Simulation summary

| formula | space group | system | theory | result |
|---|---|---|---|---|
| BaZn3O4 | P21/m | - | HSE06 hybrid DFT | calculated band gap 3.30 eV |
| ScIr3Ga2(151) | Cmmm | - | r2SCAN meta-GGA | E_vac − E_F 4.60 eV |
| CH4S6 | R3 | point defect P_S | r²SCAN+rVV10, against HSE06's band edges | position of the defect's donor level below E_CBM 2.32 eV; acceptor level position above E_v 2.04 eV; depth ΔE of the deepest defect level from the closer of E_c and E_v 0.68 eV; E_peak of the acceptor emission 1.76 eV; defect capture barrier E_b (classical) 2.83 eV |
| LiCuSi2B12 | Cc | - | r2SCAN meta-GGA | mean atomic volume 8.8 Å³ per atom |